Computed values

Compound & Case & Method & Remark & Fermi energy relative to the Ge VBM at which charge states -1 and -2 are equally stable [eV] \\
\hline
O_i in the interfacial region of Al$_2$O$_3$ on Ge(001) & 0.1 Å into the amorphous Al2O3 from interface 2, the lower (001) face of Ge against Al2O3, bonded to 1 Al + 2 Ge at charge 0, bonded to 2 Ge at charge -2 & HISS & one site in one model; a metastable level in HSE06; includes a wider rearrangement of the stack; its rebonding leaves an atom further out short of a bond; the defect moves or rebonds away from this site; not converged with the cell's size; the same calculation in HSE06 missed its lab check & 0.69 \\